Sr3Ti2AlO9 (space group P-3m1), neutral Ti vacancy, 45-atom cell, from the pure elements
functional: r2SCAN+rVV10
formation energy: 17.42 eV

ordered Sn0.5Si0.125Ge0.375 (space group No. 6), neutral antisite Si on the Ge sublattice (next to 1 Si and 3 Sn), pure-element reservoirs, 32-atom supercell
functional: vdW-DF2
remark: doubtful: it includes the strain energy of another functional's geometry
formation energy: 0.00 eV

PdNi2Se2 (space group No. 12), neutral vacancy on the Ni sublattice, pure-element reservoirs, 40-atom supercell
functional: GGA-PBEsol
formation energy: 0.59 eV

Fe9Pt2Ni (space group No. 123), neutral vacancy on the Ni sublattice, pure-element reservoirs, 48-atom supercell
functional: r²SCAN
remark: doubtful: it includes the strain energy of another functional's geometry
formation energy: 1.81 eV